DFT results

Formula	Symmetry	Method	Calculated band gap E_g [eV]	expt.
Pt5Mn2Li	Cmmm, orthorhombic	r²SCAN	0.00	-
RuAsP	Pmn21, orthorhombic	HSE	1.01	RuAsP (phase not stated): band gap 0.8 eV
CrPb26Se27	I4/mmm, tetragonal	r²SCAN	0.43	-
LiSiB6	R-3m, rhombohedral	HSE	2.36	-
Mo3TaHfY23O48	P1, triclinic	HSE	3.57	-
Nb13Co11Ge12	Pm	r²SCAN	0.00	-
Ga3InS6	Pc, monoclinic	HSE	2.66	-
BeMgSe2	I-42d, tetragonal	HSE	3.62	-
Na3Sc2V3O12	Ia-3d	DD-r2SCANH	6.01	-
BiGa2Sb	I-42d, tetragonal	r2SCAN+rVV10	0.00	-
Ca2RuCl6	C2/m	G0W0 with spin-orbit coupling	3.90	-
SiP2O7NH3	P3, trigonal	HSE	7.83	-
Mg2GeTe4	Pnma	HSE	1.12	-
Be2AlSi2N5	P21	HSE	6.33	-
MoBi15As8S12	P3m1, trigonal	HSE	0.64	-
InAl2Sb3	Cc	HSE	1.62	-